DFT results

Sc4Ga2O9 (P21/c) | r2SCAN | magnetic moment per atom 0.00 μ_B/atom